Calculated properties

PBEsol gives the band of the skeletal bend at CH bonded to two C and Hf (mixed with the skeletal bend at Hf bonded to five C, N and two O; bend of CH bonded to two C and Hf; 2 modes per cell) at the reacting site before the step O-H* + (O)2Hf(C5H5)(NMe2)* → (O)3Hf(C5H5)* + HNMe2 (earlier: HfCp(NMe2)3 binds at O-H and loses NMe2 as HNMe2, then the grafted group loses NMe2 as HNMe2 to another O-H) on a-SiO2 with 4.1 surface OH sites per nm² (cell area 1.5 nm²) (remark: such values missed their lab check in r2SCAN+rVV10; one small patch, and a learned potential made the glass) a harmonic vibrational frequency (intensity-weighted average) of 828 cm⁻¹. r2SCAN gives a B_Ga-N_i pair in GaN (gallium mononitride) (charge +2, Cs symmetry, local vibrational mode: the highest of 11, shared by the defect's B and N) a harmonic frequency of 1341 cm⁻¹, a harmonic frequency ω with nitrogen-15 substituted for the defect's nitrogen-14 atom of 1317 cm⁻¹ and a harmonic local-mode frequency with boron-10 substituted for the defect's boron-11 atom of 1367 cm⁻¹. r²SCAN+rVV10 gives the band of the Ge-B stretch of BH2 bonded to Ge and Si (mixed with the twist of BH2 bonded to Ge and Si; one mode per cell) at the reacting site after the step BH3(g) + H* → BH2* + H2(g) (at a surface Ge atom next to Si) on H-terminated Si(001)-(2×1) (cell area 2.4 nm²) (remark: the product may have lower forms) a harmonic vibrational frequency of 632 cm⁻¹. PBEsol gives the band of the scissor of CH2 bonded to C and Zn (one mode per cell) at the reacting site after the step O-SiMe3* + ZnEt2 → O-ZnEt* + SiMe3Et (earlier: SiMe3(NMe2) binds at O-H and loses NMe2 as HNMe2) on hydroxylated α-Al2O3(0001), with 15.3 bridging OH per nm² (1.4 nm² cell) (remark: such values missed their lab check in r2SCAN+rVV10; another conformer than in r2SCAN+rVV10; the product may have lower forms) a harmonic vibrational frequency of 1387 cm⁻¹. r²SCAN+rVV10 predicts that the band of the rock of NH2 bonded to Si (the higher in wavenumber of 2 such; 3 modes per cell) at the reacting site after the step N-H* + HfI4 → N-HfI3* + HI on β-Si3N4(0001) with 6.0 NH2 and 6.0 NH per nm² (1.5 nm² cell) (remark: such values missed their lab check in r2SCAN+rVV10; the product may have lower forms) has a harmonic vibrational frequency (intensity-weighted average) of 887 cm⁻¹. rev-vdW-DF2 gives the band of the scissor of NH2 bonded to two Hf (3 modes per cell) at the reacting site before the step N-H* + HfCl4 → N-HfCl3* + HCl on aminated monoclinic HfO2(001) with 3.8 bridging NH2 and 3.8 bridging OH per square nanometre (cell area 1.1 nm²) (remark: such values missed their lab check in r2SCAN+rVV10) a harmonic vibrational frequency (intensity-weighted average) of 1519 cm⁻¹.